Calculated properties

DFT (r2SCAN) run on SnTi₄C₃ (P6₃/mmc, No. 194) finished: 300 K resistivity of 8-nm-wide square nanowires calculated with the r²SCAN functional = 35.6 μΩ-cm
DFT (r2SCAN) run on ZnBeGe₂As₄ (I4̄2m, No. 121) finished: V/N = 21 Å³ per atom
hybrid DFT (HSE06) run on MoGeAs (Cm, No. 8) finished: V/N = 17 Å³ per atom
Boltzmann equation in PET-MAD, on a structure that the potential relaxed and DFT didn't run on GaPON₂ (Cm, No. 8), temperature: 300 finished: off-diagonal share of the lattice thermal conductivity at 300 K in an MLIP-based BTE calculation = 0.18 %, four-phonon scattering fraction for heat-carrying phonons at 300 K (BTE, MLIP) = 8.0 %, MFP below which phonons contribute 50% of κ_lat at 300 K (ML potential, BTE) = 111.3 nm, phonon thermal conductivity along a at 300 K from the BTE with MLIP force constants = 28.77 W/mK, κph,b (300 K, MLIP + BTE) = 65.83 W/mK, κL along c at 300 K (MLIP-BTE) = 32.47 W/mK
r2SCAN+rVV10 run on HfSc₃N₄ (Cmmm, No. 65) finished: density = 6.77 g/cm3, formation energy with respect to competing phases = -3 meV atom⁻¹, crystal binding energy relative to isolated atoms = 7.08 eV atom⁻¹, density of states at the Fermi level = 0.14 per eV per atom
DFT (r2SCAN) run on YLiGe₂Se₄(001) slab (Cm, No. 8) (remark: may be polar) finished: specific surface energy = 0.4 J/m^2
AMSET without the carriers' screening of phonons (r2SCAN's bands fitted to HSE06's, with spin-orbit coupling) run on Sr₆GeN₂Se (Pmn2₁, No. 31), temperature: 600, bands: hse06, carriers: holes, doping: 19 finished: AMSET-calculated hole mobility μh at 600 K = 7 cm²/Vs, μh (AMSET, 600 K, second-best axis) = 7 cm²/Vs, polar optical phonon (POP) fraction of intrinsic hole scattering at 600 K = 98 %, hole POP scattering rate at 600 K (undoped crystal) = 305.0 per ps, μp from AMSET at 600 K and 10¹⁹ holes/cm³ = 6 cm²/Vs, AMSET-predicted p-type electrical conductivity at a carrier density of 10¹⁹ cm⁻³ and T = 600 K = 10 S/cm
r2SCAN+rVV10 run on cadmium tellurite(010) slab (Pbca, No. 61) finished: specific surface energy = 0.6 J/m^2
DFT (r2SCAN) run on Y4ZrIr2 (C2/c) finished: magnetization M = 0.0 μB/atom
DFT (r2SCAN) run on Hf2O (Pnnm), (011) surface finished: work function φ = 3.7 eV
hybrid DFT (HSE06) run on Cs2Cd2ZnSnSb4 (P42/mcm), no spin finished: density = 5.50 g/cm3
DFT (r2SCAN) run on V₅TiN₃ (Cm, No. 8) finished: magnetization M = 0.0 μB/atom